a-InGaZnO$_{4}$:O_i, at a site where it rests at charge 0 as a peroxide ion, with O bonded to In at 2.16 Å, In at 2.40 Å, and O bonded to Ga at 1.86 Å, In at 2.24 Å; HISS (remark: a learned potential made the glass; not checked against measurements, and a related check on crystals missed; a single hole may be bound too weakly; one site in one model); (0/−1) CTL below the CBM: 1.21 eV; (−1/−2) CTL below the CBM: 2.27 eV; (0/−1) CTL above the VBM: 2.06 eV; (−1/−2) CTL above the VBM: 1.01 eV